Calculated properties

Task: estimate the HSE06 ΔSCF on r2SCAN+rVV10 geometries result for a surface Si atom (bonded to 4 O, and to N of the adsorbate; 1.2 Å below the adsorbate-free surface's top heavy atom) beside the adsorbed product of the step O-AlMe2* + N2H4 → O-AlMe(NHNH2)* + CH4 (earlier: AlMe3 monomer binds at O-H and loses Me as CH4) on silanol-terminated SiO2 (α-cristobalite, (101) face) with 4.9 single ≡Si–OH sites per nm² (coverage 0.61 per nm²) (remark: its lab check passed, but had no case like this; the product may have lower forms).
Answer: Si 2p3/2 binding energy (referenced to the vacuum level of the adsorbate-free surface, calibrated to one measured line) 109.16 eV and Si 2p3/2 core-level shift with respect to the substrate line 0.47 eV

Task: estimate the optB88-vdW//rev-vdW-DF2 result for adsorbed CH3 on θ-CuAl2(101) with mixed Al/Cu termination (remark: the same calculation in rev-vdW-DF2 missed its lab check).
Answer: adsorption energy, with more negative values meaning stronger binding -2.18 eV and energy of formation from CH4(g) and H2(g) 0.23 eV

Task: estimate the HSE06+D3(BJ)//r2SCAN+rVV10 result for Ru_4 on Si(111) terminated with 1 ML CH3, counted as one CH3 per top Si atom (lowest form found, unreacted with the surface) (remark: the same calculation in r2SCAN+rVV10 missed its lab check; may include a change of the surface itself; an atom lies within the surface; the lowest form lies wholly beneath the top layer; the flat form isn't level).
Answer: per-atom atomization energy of the supported cluster, to free atoms and the bare surface 5.48 eV and dissociation energy into adsorbed 2-atom and 2-atom clusters 2.72 eV

Task: estimate the PBEsol on HSE06 geometries result for Ga on Al's site next to Zr on Al's site in wurtzite AlN [P63mc] (charge 0, spin 1/2, about Cs symmetry, nucleus: Al with 4 N at 1.85 to 1.90 Å, 3.21 Å from the atom with the most spin, mean of 2 alike) (remark: the sign means little, as η is near 1).
Answer: ²⁷Al nuclear quadrupole coupling constant (NQCC) 2.19 MHz